DFT results

Crystal; Case; Functional; Remark; Result
dissociation of SiCl2F* into SiClF* and Cl* on Si-terminated hexagonal MoSi2(10-11); -; optB88-vdW//rev-vdW-DF2; not checked against measurements; reaction energy E_rxn, non-interacting separate adsorbates -0.66 eV
a-SiO2 with a surface OH coverage of 4.1 per nm²; "reaction O-H* + MoO2Cl2 → O-MoO2Cl* + HCl at a full inhibitor layer of butylphosphonic acid (bound by BuPO3H2 + OH* → PC4H10O3* + H2O; 3.4 per nm²), 1.45 nm² surface unit cell"; ωB97M-V//r²SCAN+rVV10; "not checked against measurements; one patch of a glass that a learned potential made; the separated products may be too high; the slab has a lower form"; overall energy change of reaction from isolated reactants to isolated products 0.79 eV
reaction Rh(C2H4)(Cp)* → Rh(C2H4)* + (Cp)* on Si-terminated MnP-type RhSi(011) (axes b < a < c); -; optB88-vdW//rev-vdW-DF2; this method puts whole depositions too far uphill; reaction energy E_rxn, non-interacting separate adsorbates -0.03 eV
loss of one H atom from adsorbed N(CH3)2 to the surface, forming CH3NCH2* and H*, on Si-terminated NbSi2(10-12); -; rev-vdW-DF2; not checked against measurements; reaction energy E_rxn, non-interacting separate adsorbates 0.27 eV
dissociation of adsorbed Si3H8 into adsorbed SiH3SiHSiH3 and H on Ni/Si-terminated NiSi(111) at a preadsorbed Si coverage of 2.6 nm⁻²; 1.16 nm² surface supercell; rev-vdW-DF2; not checked against measurements; reaction energy E_rxn, non-interacting separate adsorbates -0.84 eV
fragmentation of adsorbed SiI2OCH(CH3)2 into CH3CH(CH3)O and SiI2 adspecies on Si-terminated TiSi2(111), Strukturbericht C54; -; RPBE//rev-vdW-DF2; not checked against measurements; reaction energy E_rxn, non-interacting separate adsorbates 0.24 eV
fragmentation of adsorbed SiClN(CH3)2 into N(CH3)2 and SiCl adspecies on Si-terminated CoSi2(111); -; r²SCAN+rVV10//rev-vdW-DF2; not checked against measurements; reaction energy E_rxn, non-interacting separate adsorbates -0.16 eV
hydroxylated monoclinic ZrO2(-111), with 4.5 bridging OH per nm²; "reaction O-H* + Ru(EtCp)2 → O-Ru(EtCp)* + EtCpH (Ru(EtCp)2 = bis(ethylcyclopentadienyl)ruthenium) at a full inhibitor layer of butanethiol (bound by BuSH + OH* → C4H9S* + H2O; 3.0 per nm²), 1.33 nm² cell"; rev-vdW-DF2//r²SCAN+rVV10; "not checked against measurements; other bonds change too"; "reaction energy from the separated reactants to the adsorbed products 0.59 eV; overall energy change of reaction from isolated reactants to isolated products 1.39 eV"
the reaction Ir(cyclo[C(CHCH3)CHCHCHCH])(cod)* → Ir(cod)* + cyclo[C(CHCH3)CHCHCHCH]* on Al/Ir-terminated IrAl(110); cod: 1,5-cyclooctadiene; optB88-vdW//rev-vdW-DF2; this method puts whole depositions too far uphill; reaction energy E_rxn, non-interacting separate adsorbates -1.02 eV
CHCHCHCHCC* + O* → CHCCHCHCC* + OH* step on the (110) surface of Mo; -; rev-vdW-DF2; not checked against measurements; reaction energy E_rxn, non-interacting separate adsorbates 0.23 eV
the reaction cyclo[CH2CH2CH2CH2CH2CH2CHCH]* → cyclo[CH2CH2CH2CHCH2CH2CHCH]* + H* on Ir(111); -; rev-vdW-DF2; not checked against measurements; reaction energy E_rxn, non-interacting separate adsorbates -0.03 eV
surface reaction AlClF2* → AlF2* + Cl* on the Al-terminated γ-TiAl(110) surface; -; r²SCAN+rVV10//rev-vdW-DF2; "this method puts whole depositions too far uphill; the slab's lower magnetic state isn't used"; reaction energy E_rxn, non-interacting separate adsorbates 0.53 eV
reaction HCl* → Cl* + H* on Al/Ni-terminated NiAl(110) precovered with 8.5 Cl per nm²; 0.94 nm² surface supercell; r²SCAN+rVV10//rev-vdW-DF2; not checked against measurements; reaction energy E_rxn, non-interacting separate adsorbates 0.15 eV
amorphous Si3N4, surface groups: 4.3 NH2/nm² + 4.3 NH/nm²; "reaction N-H* + RuCpEt(CO)2 → N-RuEt(CO)2* + CpH (RuCpEt(CO)2 = dicarbonyl(cyclopentadienyl)(ethyl)ruthenium) at a full inhibitor layer of acetylacetone (enol) (bound by Hacac + NH2* → C5H7O2* + NH3; 3.4 per nm²), less one molecule per cell,, 1.16 nm² surface unit cell"; HSE06-D3(BJ)//r²SCAN+rVV10; "not checked against measurements; its edge-sharing tetrahedra may be unusually reactive; one patch of a glass that a learned potential made; the slab has a lower form"; reaction energy from the separated reactants to the adsorbed products 1.59 eV
clean Si(001)-2x1; reaction P (adatom) + Si (top layer) → P (top layer) + Si (adatom) (an adatom's exchange into the top layer), surface cell area 2.36 nm²; HSE06-D3(BJ)//r²SCAN+rVV10; "not checked against measurements; a bare dimer is flat rather than buckled in some state; the path was followed in a higher electronic state"; ΔE_rxn 0.42 eV
reaction SiCl3F(a) → SiCl2F(a) + Cl(a) on PtSi(011), Si termination, b < a < c axis convention; -; RPBE//rev-vdW-DF2; not checked against measurements; reaction energy E_rxn, non-interacting separate adsorbates -1.31 eV